We ran PBE0-D3(BJ) on the gas-phase reaction Hf(nPr)Cl3 → HfHCl3 + propene and found that its magnitude of the imaginary vibrational frequency at the first-order saddle point is 219 cm⁻¹, its breaking C-H bond length in the transition state is 1.824 Å, its breaking Hf-C bond length in the transition state is 2.462 Å and its r‡(Hf···H), forming is 1.840 Å. When the gas-phase reaction Ru(EtCp)Et(CO)2 + NH3 → RuEt(NH2)(CO)2 + EtCpH is calculated with PBE0-D3(BJ), the magnitude of the imaginary vibrational frequency at the first-order saddle point is 421 cm⁻¹, the breaking N-H bond length in the transition state is 1.615 Å, the breaking Ru-C bond length in the transition state is 3.188 Å, the r‡(C···H), forming is 1.192 Å and the r‡(Ru···N), forming is 2.075 Å. When the gas-phase reaction Ir(allyl)(chd) + NH3 → Ir(NH2)(chd) + propene (chd: 1,3-cyclohexadiene) is calculated with PBE0-D3(BJ), the magnitude of the imaginary vibrational frequency at the first-order saddle point is 1100 cm⁻¹, the breaking N-H bond length in the transition state is 1.422 Å, the breaking Ir-C bond length in the transition state is 3.488 Å, the r‡(C···H), forming is 1.297 Å and the r‡(Ir···N), forming is 2.031 Å. We ran PBE0-D3(BJ) on the gas-phase reaction Ti(MeCp)(OiPr)3 → Ti(MeCp)(OH)(OiPr)2 + propene and found that its magnitude of the imaginary vibrational frequency at the first-order saddle point is 1523 cm⁻¹, its breaking C-H bond length in the transition state is 1.272 Å, its breaking O-C bond length in the transition state is 2.136 Å and its r‡(O···H), forming is 1.401 Å. We ran PBE0-D3(BJ) on the gas-phase reaction CH2CCHC(CH2)OH → CH2CCHCCH + H2O and found that its abs(ν_imag) at the TS is 594 cm⁻¹, its C-H bond length in the transition state (breaking bond) is 1.638 Å, its C-O bond length in the transition state (breaking bond) is 1.458 Å and its d(O–H) at the transition state for the incipient bond is 1.159 Å. When the gas-phase reaction HfCl3(NiPr2) → HfCl3(NHiPr) + propene is calculated with PBE0-D3(BJ), the magnitude of the imaginary vibrational frequency at the first-order saddle point is 1262 cm⁻¹, the breaking C-H bond length in the transition state is 1.222 Å, the breaking N-C bond length in the transition state is 2.521 Å and the r‡(N···H), forming is 1.644 Å. When the gas-phase reaction SiMe2(OMe)2 → SiHMe2(OMe) + HCHO is calculated with PBE0-D3(BJ), the magnitude of the imaginary vibrational frequency at the first-order saddle point is 411 cm⁻¹, the breaking C-H bond length in the transition state is 1.437 Å, the breaking Si-O bond length in the transition state is 2.228 Å and the r‡(Si···H), forming is 1.613 Å. We ran PBE0-D3(BJ) on the gas-phase reaction InMe2(dmp) + HF → InMeF(dmp) + CH4 (dmp: 3-dimethylaminopropyl) and found that its magnitude of the imaginary vibrational frequency at the first-order saddle point is 854 cm⁻¹, its breaking F-H bond length in the transition state is 1.137 Å, its breaking In-C bond length in the transition state is 2.424 Å, its r‡(C···H), forming is 1.426 Å and its r‡(In···F), forming is 2.349 Å. When the gas-phase reaction Sc(NMe2)3 + H2O → Sc(NMe2)2(OH) + HNMe2 is calculated with ωB97M-V, the magnitude of the imaginary vibrational frequency at the first-order saddle point is 404 cm⁻¹, the breaking O-H bond length in the transition state is 1.084 Å, the breaking Sc-N bond length in the transition state is 2.137 Å, the r‡(N···H), forming is 1.537 Å and the r‡(Sc···O), forming is 2.189 Å. We ran PBE0-D3(BJ) on the gas-phase reaction SiHMe3 + H2O → SiMe3(OH) + H2 and found that its magnitude of the imaginary vibrational frequency at the first-order saddle point is 974 cm⁻¹, its breaking O-H bond length in the transition state is 1.098 Å, its breaking Si-H bond length in the transition state is 1.785 Å, its length of the incipient H-H bond at the saddle point is 1.163 Å and its r‡(Si···O), forming is 1.946 Å. When the gas-phase reaction Y(NEt2)3 → YH(NEt2)2 + EtN=CHMe is calculated with PBE0-D3(BJ), the magnitude of the imaginary vibrational frequency at the first-order saddle point is 230 cm⁻¹, the breaking C-H bond length in the transition state is 2.232 Å, the breaking Y-N bond length in the transition state is 2.379 Å and the r‡(Y···H), forming is 2.082 Å. We ran PBE0-D3(BJ) on the gas-phase reaction InH2(NMe2) → InH + HNMe2 and found that its magnitude of the imaginary vibrational frequency at the first-order saddle point is 1215 cm⁻¹, its breaking In-H bond length in the transition state is 1.771 Å, its breaking In-N bond length in the transition state is 2.222 Å and its r‡(N···H), forming is 1.683 Å. When the gas-phase reaction Rh(allyl)(C2H4)2 + H2 → RhH(C2H4)2 + propene is calculated with PBE0-D3(BJ), the magnitude of the imaginary vibrational frequency at the first-order saddle point is 652 cm⁻¹, the length of the cleaving H-H bond at the saddle point is 1.712 Å, the breaking Rh-C bond length in the transition state is 2.223 Å, the r‡(C···H), forming is 1.817 Å and the r‡(Rh···H), forming is 1.554 Å. When the gas-phase reaction AsH2(tBu) → AsH + isobutane is calculated with PBE0-D3(BJ), the magnitude of the imaginary vibrational frequency at the first-order saddle point is 363 cm⁻¹, the breaking As-H bond length in the transition state is 1.609 Å, the breaking As-C bond length in the transition state is 2.417 Å and the r‡(C···H), forming is 1.317 Å. When the gas-phase reaction AlH(CH3)2 → AlH(CH2) + CH4 is calculated with PBE0-D3(BJ), the abs(ν_imag) at the TS is 1371 cm⁻¹, the C-H bond length in the transition state (breaking bond) is 1.649 Å, the Al-C bond length in the transition state (breaking bond) is 2.178 Å and the d(C–H) at the transition state for the incipient bond is 1.361 Å. When the gas-phase reaction PH2(SMe) → PH + MeSH is calculated with PBE0-D3(BJ), the magnitude of the imaginary vibrational frequency at the first-order saddle point is 944 cm⁻¹, the breaking P-H bond length in the transition state is 1.893 Å, the breaking P-S bond length in the transition state is 2.215 Å and the r‡(S···H), forming is 1.427 Å. When the gas-phase reaction Y(OEt)3 → YH(OEt)2 + MeCHO is calculated with PBE0-D3(BJ), the magnitude of the imaginary vibrational frequency at the first-order saddle point is 175 cm⁻¹, the breaking C-H bond length in the transition state is 2.858 Å, the breaking Y-O bond length in the transition state is 2.346 Å and the r‡(Y···H), forming is 2.053 Å. We ran PBE0-D3(BJ) on the gas-phase reaction In(OMe)3 + H2O → In(OH)(OMe)2 + MeOH and found that its magnitude of the imaginary vibrational frequency at the first-order saddle point is 867 cm⁻¹, its breaking O-H bond length in the transition state is 1.194 Å, its breaking In-O bond length in the transition state is 2.141 Å, its r‡(O···H), forming is 1.241 Å and its r‡(In···O), forming is 2.173 Å. We ran PBE0-D3(BJ) on the gas-phase reaction Bi(NMe2)3 + H2O → Bi(NMe2)2(OH) + HNMe2 and found that its magnitude of the imaginary vibrational frequency at the first-order saddle point is 820 cm⁻¹, its breaking O-H bond length in the transition state is 1.270 Å, its breaking Bi-N bond length in the transition state is 2.300 Å, its r‡(N···H), forming is 1.215 Å and its r‡(Bi···O), forming is 2.591 Å. We ran PBE0-D3(BJ) on the gas-phase reaction ZnCl(OiPr) → ZnHCl + Me2CO and found that its magnitude of the imaginary vibrational frequency at the first-order saddle point is 647 cm⁻¹, its breaking C-H bond length in the transition state is 1.637 Å, its breaking Zn-O bond length in the transition state is 1.965 Å and its r‡(Zn···H), forming is 1.651 Å. We ran PBE0-D3(BJ) on the gas-phase reaction Sb(NEt2)3 → Sb(NHEt)(NEt2)2 + C2H4 and found that its magnitude of the imaginary vibrational frequency at the first-order saddle point is 809 cm⁻¹, its breaking C-H bond length in the transition state is 1.736 Å, its breaking N-C bond length in the transition state is 1.542 Å and its r‡(N···H), forming is 1.129 Å. When the gas-phase reaction SiMe3(NEtMe) → SiHMe3 + MeN=CHMe is calculated with PBE0-D3(BJ), the magnitude of the imaginary vibrational frequency at the first-order saddle point is 634 cm⁻¹, the breaking C-H bond length in the transition state is 2.041 Å, the breaking Si-N bond length in the transition state is 1.877 Å and the r‡(Si···H), forming is 1.793 Å. When the gas-phase reaction ZnCl2 + HF → ZnFCl + HCl is calculated with PBE0-D3(BJ), the magnitude of the imaginary vibrational frequency at the first-order saddle point is 167 cm⁻¹, the breaking F-H bond length in the transition state is 1.463 Å, the breaking Zn-Cl bond length in the transition state is 2.500 Å, the r‡(Cl···H), forming is 1.376 Å and the r‡(Zn···F), forming is 1.828 Å. We ran PBE0-D3(BJ) on the gas-phase reaction Al(N(CH3)2)2(MeCp) → AlH(N(CH3)2)(MeCp) + CH3NCH2 and found that its abs(ν_imag) at the TS is 460 cm⁻¹, its C-H bond length in the transition state (breaking bond) is 1.86 Å, its Al-N bond length in the transition state (breaking bond) is 1.988 Å and its d(Al–H) at the transition state for the incipient bond is 1.709 Å.